CuAu3Hf2 (No. 99) by r2SCAN meta-GGA -> resistivity times mean free path, ρλ (along c) 42.82 10⁻¹⁶ Ω m²
Hf4N3 (No. 139), with the lattice vectors of Nb4N3 by OFR2 -> density of states within about 0.2 eV of the Fermi level 0.439 states/eV per atom
CaH4Se2Br2 (No. 12) by MACE-MPA-0+D3(BJ) (machine-learned potential) (remark: without LO-TO splitting) -> highest zone-center phonon 2219 cm-1
Cd2OS (P3m1), at 0.5 GPa by r2SCAN meta-GGA (remark: without LO-TO splitting) -> highest zone-center phonon 423 cm-1